compound & space group & system & experimental value & method & remark & result \\
\hline
CdAg2SiSe3Te & No. 8 & - & - & PBEsol & doubtful: the gap is so narrow that the bands may be inverted & hole eff. mass (directional harmonic avg.) 0.784 mₑ \\
Cd2MgTe3 & No. 9 & +0.5% [010] uniaxial strain & - & r2SCAN & - & hole eff. mass (directional harmonic avg.) 0.302 mₑ; strain energy Es 0.085 meV atom⁻¹; tension-positive uniaxial stress 0.194 GPa \\
Sn8AuNi7 & No. 164 & - & - & r2SCAN & - & volume per atom 18 Å³/atom \\
SnH4 & No. 217 & - & - & RPA@r2SCAN & - & formation energy from the elements 0.3 eV/atom \\
Os2SrO6 & No. 193 & - & - & r2SCANh & doubtful & calculated VBM–CBM gap 0.3 eV \\
lithium niobate-type TiMgO3 & - & ε_biax = -2% in the (0001) plane & unstrained TiMgO3 (geikielite, R-3): band gap = 3.7 eV & HSE06 & - & calculated lowest direct band-gap energy E_dir 5.411 eV; hole eff. mass (directional harmonic avg.) 1.710 mₑ; strain energy Es 10.62 meV atom⁻¹; average of the two in-plane principal stresses (tension taken as positive) -8.596 GPa \\
Al4Ru5Nb & No. 123 & - & - & LAK & - & electronic density of states near the Fermi level (within about 0.2 eV) 0.556 states/eV per atom \\
La2Pd2ZnCd & P-3m1 & - & - & PBEsol & - & volume per atom 23 Å³/atom \\